Compound & Symmetry & System & Theory & Remark & Result \\
\hline
PbCl$_2$ & - & film, in (001) orientation,, t ≈ 9 Å, outermost Cl atoms replaced with Br & r2SCAN+rVV10 & - & conduction band minimum below the vacuum level 3.3 eV \\
TeAsCl & P6$_3$mc & - & rVV10 & - & atomic volume 28 Å^3/atom \\
Cs2TeCl4Br2 & I4/mmm & (100) surface, 7.5 Å film & HSEsol & - & conduction band minimum below the vacuum level 3.4 eV \\
Zn$_4$Mg$_5$ & I4/mmm & (100) slab, 13.1 Å thin film & DFT-HSE06 & - & density of electronic states g(E) within roughly 0.2 eV on either side of the Fermi level 0.354 states/eV per atom \\
SnMnTl$_2$Cl$_6$ & R$\bar{3}$ & (10$\bar{1}$0) slab, 8.6 Å thin film & HISS & not the ground state & net magnetic moment μ 0.5 μB/atom \\
TiNb3MoNi & I4/mmm & - & PET-OMat-S (machine-learned potential) & doubtful: the cell and its end members may not have kept one structure & energy of mixing ΔE$_{mix}$ (reference states: Ti$_4$MoNi and Nb$_4$MoNi, both in space group P4/mmm) -43.16 meV per atom \\
Mo$_3$Ta$_2$ & R$\bar{3}$m & - & HSE12s & - & theoretical bandgap energy 0.0 eV \\
AlIn$_2$N$_2$As & Imm2 & (100) slab, 9.2 Å thin film & rev-vdW-DF2 & doubtful: it includes the strain energy of another functional's geometry & E$_{surf}$ 1.0 J/m^2 \\
Al$_2$GaScO$_6$ & P$\bar{3}$m1 & chlorine substitutional on oxygen (ClO) (next to 1 Al and 3 Ga), Cl doping level: 16.7% & DFT-r2SCAN & doubtful: the moment doesn't fit the electron count, so bands are partly filled on this k-mesh & total magnetic moment per cell 0.827 μ_B; largest on-site spin moment 0.358 μ_B \\
Sn$_4$CuCo & P4/mmm & (101) slab, 3.6 Å thin film & DFT-HSE06 & doubtful: it includes the strain energy of another functional's geometry & E$_{surf}$ 0.4 J/m^2 \\
ordered GaP$_{0.875}$As$_{0.125}$ & Fmm2 & indium substitutional on gallium (InGa) (site 4 of 4), substituted fraction x = 1/24 & DFT-PBEsol & - & substitution energy 0.5 eV \\
BiTeO4 & P1 & Sb substituting for Te (3-fold site), 1 in 8 & DFT-r2SCAN & - & lattice parameter a 5.623 angstrom; b lattice parameter 6.975 angstrom; lattice parameter c 9.994 angstrom; mean distance between the dopant and its 3 nearest neighbours 2.002 angstrom; change in cell volume per atom -0.120 % \\
ordered PdTeSe$_{0.5}$S$_{0.5}$ & P2$_1$ & - & DFT-r2SCAN & - & density of electronic states g(E) within roughly 0.4 eV on either side of the Fermi level 0.399 states/eV per atom \\
MoNbTi$_2$C$_4$ & R$\bar{3}$m & (11$\bar{2}$0) slab, 6.1 Å thin film & DFT-PBEsol & - & E$_{surf}$ 3.5 J/m^2 \\
Pd$_3$Na$_2$O$_4$ & Immm & neutral sodium vacancy (VNa), vs. pure elements, 36 atoms/cell & DFT-HSE06 & doubtful: it includes the strain energy of another functional's geometry & formation energy E$_f$ 2.8 eV \\
IrFeCa$_2$O$_6$ & C2/m & neutral oxygen vacancy (VO) (3-fold site), 40-site supercell & r2SCAN+rVV10 & not the ground state; doubtful & density of electronic states g(E) within roughly 0.4 eV on either side of the Fermi level 0.314 states/eV per atom; spin polarization near E$_F$ -12.98 %; total magnetic moment per cell 21.99 μ_B; largest on-site spin moment 3.922 μ_B \\